{"formula": "gaseous GeH(NH2)3⁺", "case": "doublet, cation of: triaminogermane", "xc": "ωB97X-D3(BJ)", "maximum N-Ge-N angle [°]": 113}